Simulation summary

wolframite-type ScNbO4 (space group P2/c), Cr on Sc's site by r²SCAN with HSE06 band edges → emission linewidth at room temperature for electron capture by the +1 charge state 0.68 eV
BiHP₄O₁₂(001) surface (space group P1̄), O-terminated, with O and PO beneath, from the bulk band edges by HSE06 hybrid DFT → ionization energy 9.91 eV
NbK₃S₄(011) surface (space group Pnma), S-terminated, with S beneath by r²SCAN+rVV10 → Δz of surface S (positive away from the slab center) 0.07 Å
kesterite ZnCu₂GeS₄ (space group I4̄), antisite Zn on the Ge sublattice by r²SCAN with HSE06 band edges → unpaired electron number in the q = 0 state 0.00, unpaired electron number in the q = -1 state 1, unpaired electron number in the q = -2 state 0.00
RbCs₂O (space group C2/m) by r²SCAN+rVV10 → calculated band gap of the monolayer 0.00 eV
VLaOSe₂(001) surface (space group C2/m), terminated by a half-occupied layer of Se, with a half-occupied layer of V, a half-occupied layer of Se and LaSe beneath by r2SCAN meta-GGA → surface energy σ 0.54 J/m²
InAg₈(100) surface (space group I4/mmm), terminated by a half-occupied layer of Ag₂In, with 3 Ag beneath by r2SCAN meta-GGA → work function φ 4.28 eV
Ti₃ZrCa₄Si₄O₂₀(011̄) surface (space group P1̄), O-terminated, with O and Ca₂Si₂O₂ beneath, from the bulk band edges by HSE06 hybrid DFT → CBM depth below vacuum 3.94 eV
IrSiSe (space group P2₁/c) by r2SCAN meta-GGA → V/N 17.4 Å³ per atom
YInF6 (space group Fm-3m), interstitial F by r²SCAN with HSE06 band edges → ZPL position for electron capture by a center of charge 0 5.56 eV, relaxation energy for electron capture in charge state 0 2.77 eV, average phonon energy for electron capture in charge state 0 52 meV, lower bound on the electron–phonon coupling strength (Huang–Rhys S) for electron capture at defect charge 0 53.4, classical nonradiative multiphonon (NMP) barrier for electron capture in charge state 0 0.70 eV, emission peak energy for radiative electron capture in charge state 0 2.79 eV
Ta₄C₃N(210) surface (space group Pm3̄m), terminated by TaC (out of Ta₂CN), with Ta₂C₂ beneath and, on the other side, terminated by TaN (out of Ta₂CN), with Ta₂C₂ beneath by r2SCAN meta-GGA → average surface energy of the two slab faces 2.47 J/m², mean tensile surface stress averaged over in-plane directions 2.6 N/m
3C-SiC (space group F4̄3m), Fe hopping between interstitial positions, neutral charge state, unpaired electrons: 2 by HSE06 hybrid DFT → 3D migration energy barrier E_m 2.65 eV
YLiKF₅(100) surface (space group P2₁/c), KF-terminated, with F beneath, from the bulk band edges by r2SCAN meta-GGA → CBM depth below vacuum 0.04 eV
RuSi4P4 (space group P1), (101) surface, ending in half a plane of P over P and Si, from the bulk band edges by r2SCAN meta-GGA → ionization energy 5.76 eV
RuTaAs (space group F4̄3m), O incorporated on the As sublattice by HSE06 hybrid DFT → (-2/-3) defect level above the top of the valence band 1.12 eV, (-2/-3) defect level below the bottom of the conduction band 0.21 eV
chalcopyrite AgGaSe2 (space group I-42d), N on Se's site, in the growth that favours it most by r²SCAN with HSE06 band edges (remark: further charges may be stable) → defect formation energy ΔH_D,q (q = +1, E_F = E_V) 3.94 eV, defect formation energy ΔH_D,q (q = -1, E_F = E_V) 3.24 eV
bixbyite Sc₂O₃ (space group Ia3̄), Fe hopping between interstitial positions, 3+ charge state, unpaired electrons: 5 by r2SCAN meta-GGA → 3D migration energy barrier E_m 1.48 eV
6H-ZnS (space group P63mc), In on Zn's site, site 2b at 1/3 2/3 0.17 by r²SCAN with HSE06 band edges (remark: further charges may be stable) → unpaired electron number in the q = +1 state 0.00, unpaired electron number in the q = 0 state 1
Rb2Gd4Cu4S9 (space group C2/m), (001) surface, ending in RbCuS over S, from the bulk band edges by r2SCAN meta-GGA → ionization energy 3.87 eV
AlLi₃N₂ (space group Ia3̄), antisite Al on the Li sublattice, growth conditions most conducive to defect formation by r²SCAN with HSE06 band edges (remark: further charges may be stable) → defect formation energy at mid-gap 0.61 eV
Ba2LaInTe5 (space group Cmc21), (010) surface, ending in LaTe over Te, from the bulk band edges by HSE06 hybrid DFT → ionization energy 5.14 eV
HfNa₂Si₂O₇ (space group P1̄), Na vacancy, crystallographic site 2i, (x, y, z) = (0.24, 0.39, 0.11) by r²SCAN with HSE06 band edges (remark: further charges may be stable) → (0/-1) defect level above the top of the valence band 1.39 eV, (0/-1) defect level below the bottom of the conduction band 5.09 eV
Co2CrAl (space group Fm-3m), (100) surface, ending in 2 Co over CrAl and, on the other side, ending in CrAl over 2 Co by r2SCAN meta-GGA → average surface energy of the two slab faces 2.77 J/m², mean tensile surface stress averaged over in-plane directions 2.1 N/m
Ag₂Mg₃Y₂(001) surface (space group C2/m), Mg-terminated, with Y beneath by r2SCAN meta-GGA → work function φ 3.43 eV